First-principles data

A neutral Nb vacancy in Hf3Ta2NbN6 [P3m1] (48-atom cell, from the pure elements) was studied in HSE06 hybrid DFT (remark: doubtful: it includes the strain energy of another functional's geometry), where its defect formation energy equals 3.3 eV.

Within HSE06 hybrid DFT, neutral B in an interstitial position in intermetallic Mg₅Pt₆Ni [Immm] (pure-element reservoirs, 36-atom supercell) (remark: doubtful: it includes the strain energy of another functional's geometry) is found to have a defect formation energy of -0.6 eV.

Within DFT (PBEsol), a neutral Sr-site vacancy (site 1 of 2) in strontium nickel germanide Sr₂NiGe [R3m] (pure-element reservoirs, 28-atom supercell) is found to have a defect formation energy of 2.2 eV.

A neutral Bi vacancy (next to 8 Bi, 2 Ca and 2 La) in CaLaBi6 [P4/mmm] (32-atom cell, from the pure elements) was studied in r²SCAN+D3(BJ) (remark: doubtful), where its defect formation energy equals 0.4 eV.

A neutral Ru-site vacancy in intermetallic Zr₄Ru [I4/m] (supercell of 25 atoms, under ruthenium-rich conditions) was studied in DFT-LDA (remark: doubtful: it includes the strain energy of another functional's geometry), where its defect formation energy equals 2.2 eV.

A neutral Ni antisite on the Cu site in intermetallic Ru₂Ni₃CuAl₆ [P4mm] (pure-element reservoirs, 48-atom supercell) was studied in AM05 (remark: doubtful: it includes the strain energy of another functional's geometry), where its defect formation energy equals -0.8 eV.

Within r²SCAN+SOC, a neutral Pd antisite on the Ti site in intermetallic Ti₆IrPd [Pm3̄] (pure-element reservoirs, 32-atom supercell) is found to have a defect formation energy of -0.9 eV.

A neutral Ga-site vacancy (7-fold site) in barium gallium oxide Ba₄Ga₂O [P2₁/m] (pure-element reservoirs, 28-atom supercell) was studied in PET-OMAD-S (machine-learned potential), where its defect formation energy equals 1.3 eV.

Within PET-OMat-S (machine-learned potential), a neutral Ag-site vacancy (next to 9 Ag and 3 Cu) in intermetallic Ag₂Cu₂Al₃ [R3m] (pure-element reservoirs, 28-atom supercell) is found to have a defect formation energy of 0.9 eV.

Within PET-OMat-S (machine-learned potential), a neutral Si antisite on the Te site in TaSiTe [P4/nmm] (pure-element reservoirs, 24-atom supercell) (remark: doubtful: it includes the strain energy of another functional's geometry) is found to have a defect formation energy of 1.0 eV.

Within HSE06 hybrid DFT, a neutral Nb-on-Mo antisite in TiMo2NbC4 [P-1] (32-atom cell, from the pure elements) (remark: doubtful: it includes the strain energy of another functional's geometry) is found to have a defect formation energy of -1.5 eV.

A neutral P-site vacancy (site 5 of 5) in ordered GaP₀.₆₂₅As₀.₃₇₅ [P1] (pure-element reservoirs, 32-atom supercell) was studied in PET-OMat-S (machine-learned potential), where its defect formation energy equals 3.1 eV.

Within DFT-LDA, a neutral H vacancy in Li2SrAsH [Cmcm] (40-atom cell, from the pure elements) (remark: doubtful: it includes the strain energy of another functional's geometry) is found to have a defect formation energy of 1.5 eV.

A neutral Au-site vacancy (site 3 of 4) in intermetallic Au₃CuSn₄ [P3̄m1] (pure-element reservoirs, 48-atom supercell) was studied in PET-OMat-S (machine-learned potential), where its defect formation energy equals 1.0 eV.

Within r2SCAN meta-GGA, a neutral Hg antisite on the Sn site in Cu₂HgSnSe₃Te [Cm] (pure-element reservoirs, 32-atom supercell) is found to have a defect formation energy of 0.9 eV.

Within HSE06 hybrid DFT, a neutral S-site vacancy in a sheet of Nb₂CSSe (pure-element reservoirs, 35-atom supercell) (remark: doubtful: it includes the strain energy of another functional's geometry) is found to have a defect formation energy of 2.0 eV.